{"compound": "Ba₄GeSiS₈", "space_group": "Pmc2₁", "method": "HSE06", "optical dielectric constant": 4.72, "refr. index": 2.17, "Δn": 0.078, "reflectivity below the band gap": 0.137, "electronic part of the polarisability (αel) [Å³ per formula unit]": 48.8}